Calculated properties

| Compound | Case | Functional | Remark | Result |
|---|---|---|---|---|
| bare GaN(10-10) | Ru atom (in O4Ru; bonded to 4 O, and to N of the surface) of reacted RuO4 (split into O3Ru (on Ga and N) and O (on Ga)), coverage 1.01 per nm² | PBEsol ΔSCF on r²SCAN+rVV10 geometries | its lab check passed, but had no case like this; its calibration, in a metal, may not carry over; other products may be lower; less sure, as electrons probably drifted into a level that the hole pulls down; functionals disagree widely; less sure for a transition metal in a compound | Ru 3d5/2 core-level binding energy (CLBE, from the surface's pre-adsorption vacuum level, aligned to one measured peak) 288.51 eV |
| AlCl₂(H₂O)-OAl(OH)₂(H₂O) cluster model of Al₂O₃ at the second transition state of aluminum–oxygen bond scission by HF₂⁻ in aqueous medium | 3 further explicit waters, etchant at 1 mol/L, a path on which the metal first binds the new group; at this point: Al-F forms and H transfer | ωB97M-V/SMD//B3LYP-D4 | - | Al-O WBO (bond to leaving group) 0.39; IAO atomic charge at the Al centre 1.25 e; IAO charge on the leaving O -0.89 e; WBI(Al–F, forming) 0.09 |
| B diffusion along the Σ5(210)[001] symmetric tilt GB in bcc Mo | - | RPBE | the same calculation in r2SCAN missed its lab check | substitutional B energy relative to the most stable B site there 0.00 eV |
| fluorinated (-111) face of monoclinic-phase HfO₂ carrying 18.3 fluorine atoms per square nanometer | Mo atom (bonded to 6 F) of intact adsorbed MoF6, coverage = 0.76/nm2 | HSE06 ΔSCF on r²SCAN+rVV10 geometries | not checked against measurements; the surface is metastable, as it has a lower form; a bond of the surface opens; less sure, as electrons probably drifted into a level that the hole pulls down; less sure for a transition metal in a compound | Mo 3d5/2 binding energy shift relative to Mo bonded to 6 F in gas-phase MoF₆ -0.83 eV |